DFT results

| formula | space group | case | functional | remark | result |
|---|---|---|---|---|---|
| monoclinic HfO2(001) after fluorination, with 7.6 F atoms/nm² in bridge sites | - | Cl atom (in Cl3Si; bonded to Si; one of 2 alike) of reacted SiCl4 (split into Cl3Si (on Hf and O) and Cl (on Hf)), θ = 0.95 nm⁻² | PBEsol ΔSCF on r²SCAN+rVV10 geometries | its lab check passed, but had no case like this; one of several forms of this termination; the surface is metastable, as it has a lower form; other products may be lower | Cl 2p3/2 binding energy (referenced to the vacuum level of the adsorbate-free surface, calibrated to one measured line) 205.57 eV |
| O interstitial defect in amorphous InGaZnO4 | - | at a site where it rests at charge 0 as a peroxide ion, with O bonded to Ga at 1.86 Å, and O bonded to Zn at 2.01 Å, In at 2.15 Å, Fermi level at the conduction band minimum, against ½O2 | HSE06 (relaxed in HSE06) | a learned potential made the glass; not checked against measurements, and a related check on crystals missed; one site in one model; includes a lasting rearrangement of the glass | formation energy in charge state -2 -1.52 eV |
| wurtzite GaN | P63mc | Fe on Ga's site next to In on Ga's site, charge +1, spin 2, about Cs symmetry, nucleus: N with 1 Fe at 1.94 Å and 3 Ga at 1.98 to 1.99 Å, 1.94 Å from the atom with the most spin | r²SCAN on HSE06 geometries | - | CQ(¹⁴N) 0.67 MHz; net spin within the atom's Voronoi cell 0.118 electrons |
| a-InGaZnO (In:Ga:Zn = 10:1:1) with one O atom replaced by F | - | O site with d(O–Ga) = 1.86 Å and d(O–In) = 2.18, 2.24, 2.28 Å in the defect-free cell | HISS | a learned potential made the glass; not checked against measurements; one site in one model; includes a lasting rearrangement of the glass | Fermi level, counted upwards from the conduction band minimum, at which the ion takes two electrons and parts into a neutral O vacancy and a distant ion (charge +1) 0.38 eV |